With SOGGA, we obtain for the (110) surface of Fe4Pt3Ni (P4/mmm) (5.6 Å film) a density of states within about 0.2 eV of the Fermi energy of 0.996 states/eV per atom, a spin polarization near the Fermi level of -56.57 % and a largest local spin magnetic moment μ<sub>spin</sub> of 3.144 Bohr magnetons.
Calculations on the gamma-manganese(II) selenide(10-10) surface (7.2 Å film) with DFT-r2SCAN (remark: not the ground state) yield a surface formation energy of 0.44 J/m².
With MACE-MPA-0 (machine-learned potential), we obtain for the (110) surface of TiAuCuIn (F-43m) (9.0 Å film) a surface formation energy of 1.00 J/m².
Calculations on an Ir atom occupying a Rh lattice site in TiRhCo<sub>2</sub> (P4/mmm) (1 in 8) with MACE-MPA-0 (machine-learned potential) yield an energy of substitution of -0.19 eV.
Calculations on the YNiIn<sub>2</sub>(001) surface (Cmcm) (14.5 Å film) with DFT-r2SCAN yield a vacuum work function of 4.14 eV.
Calculations on ordered In<sub>0.5</sub>Ga<sub>0.5</sub>Se (P4/mmm) with DFT-HSE06 yield a calculated VBM–CBM gap of 0.00 eV.
Calculations on a Fe atom occupying a Ni lattice site (13-fold site) in Ni<sub>8</sub>N (Fm-3m) (1 in 32) with DFT-PBEsol yield an energy of substitution of -0.34 eV.
With DFT-HSE06, we obtain for the SrMg<sub>5</sub>P<sub>4</sub>(11-20) surface (P-3m1) (4.2 Å film) a calculated VBM–CBM gap of 2.05 eV.
Calculations on Y2CrMoCSi2 (Cm) with DFT-PBEsol yield a Debye temperature derived from elastic moduli of 489.8 K.
With DFT-r2SCAN, we obtain for the La<sub>2</sub>Cu<sub>3</sub>Si(10-10) surface (P6<sub>3</sub>/mmc) (9.5 Å film) a density of states within about 0.2 eV of the Fermi energy of 0.579 states/eV per atom.
Calculations on the (110) surface of AuCu2 (I4/mmm) (6.5 Å film) with DFT-PBEsol yield a calculated VBM–CBM gap of 0.00 eV.
Calculations on a Br atom occupying a S lattice site in Cu<sub>2</sub>HgSnS<sub>2</sub>Se<sub>2</sub> (C2) (1 in 8) with PBEsol+D3 (remark: doubtful: it includes the strain energy of another functional's geometry) yield an energy of substitution of 0.49 eV.